DFT results

r²SCAN predicts that TlNi2Se2 [I4/mmm] has an interband ε2 (0.5 eV) of 27, an interband ε2 (0.75 eV) of 26, an interband ε2 (1 eV) of 14, an interband ε2 (1.25 eV) of 10, an interband ε2 (1.5 eV) of 10 and an interband ε2 (2 eV) of 7.5. r²SCAN gives Rh5Cu2GaB2 [P4/mbm, No. 127] an interband ε2 (0.5 eV) of 85, an interband ε2 (0.75 eV) of 58, an interband ε2 (1 eV) of 31, an interband ε2 (1.25 eV) of 19, an interband ε2 (1.5 eV) of 17 and an interband ε2 (2 eV) of 16. r2SCAN+rVV10 predicts that PtRh3Se8 [C2/m, No. 12] has an interband ε2 (0.5 eV) of 27, an interband ε2 (0.75 eV) of 33, an interband ε2 (1 eV) of 36, an interband ε2 (1.25 eV) of 17, an interband ε2 (1.5 eV) of 15 and an interband ε2 (2 eV) of 16. r²SCAN predicts that La2Au3Zn6 [P-62m, No. 189] has an interband ε2 (3 eV) of 11 and an interband ε2 (5 eV) of 5.6. r²SCAN predicts that Ag4SF2 [P21/m, No. 11] has an interband ε2 (3 eV) of 6.0 and an interband ε2 (5 eV) of 4.8. r²SCAN gives pyrochlore-type PbTcO3 an interband ε2 (0.5 eV) of 20, an interband ε2 (0.75 eV) of 12, an interband ε2 (1 eV) of 6.8, an interband ε2 (1.25 eV) of 6.1, an interband ε2 (1.5 eV) of 6.6 and an interband ε2 (2 eV) of 3.7. r²SCAN predicts that EuGaGe [P63/mmc, No. 194] has an interband ε2 (3 eV) of 15 and an interband ε2 (5 eV) of 8.5. r²SCAN predicts that Sc2RhCu [Fm-3m, No. 225] has an interband ε2 (3 eV) of 8.8 and an interband ε2 (5 eV) of 13. r²SCAN gives HoRu4B4 [I41/acd, No. 142] an interband ε2 (3 eV) of 18 and an interband ε2 (5 eV) of 8.7. r²SCAN gives Cu6AuAl [P-6m2, No. 187] an interband ε2 (3 eV) of 6.7 and an interband ε2 (5 eV) of 5.9. r2SCAN+rVV10 predicts that neptunium monotelluride [Pm-3m, No. 221] has an interband ε2 (0.5 eV) of 19, an interband ε2 (0.75 eV) of 13, an interband ε2 (1 eV) of 11, an interband ε2 (1.25 eV) of 11, an interband ε2 (1.5 eV) of 11 and an interband ε2 (2 eV) of 7.2. r²SCAN predicts that TiNi2Pd3 [Cmmm, No. 65] has an interband ε2 (3 eV) of 17 and an interband ε2 (5 eV) of 6.4.